At the hybrid DFT (HSE06) level, the Ga(As)-S(As) complex in cubic GaAs (charge +1, spin 1, about Cs symmetry, nucleus: As with 4 Ga at 2.45 to 2.47 Å, 4.01 Å from the atom with the most spin, mean of 2 alike) (remark: the ground state is unsure; the isotropic part lacks core polarization; in a test radical the isotropic part was over 25% off the all-electron value) shows a principal ⁷⁵As hyperfine value (smallest in size) of 2.74 MHz, a principal ⁷⁵As hyperfine value (middle in size) of 4.04 MHz and a principal ⁷⁵As hyperfine value (largest in size) of 38.9 MHz.